First-principles data

cubic CsPbCl3 (Pm-3m) by r2SCAN+rVV10 => net magnetization 0.0 μ_B/atom
LaIr₂B₂C (No. 139) by r²SCAN => net magnetization 0.0 μ_B/atom
La3Au4Ge4 (Pmmn) by PBEsol => net magnetization 0.0 μ_B/atom
Mo₅N₆ (No. 193) by r²SCAN => net magnetization 0.0 μ_B/atom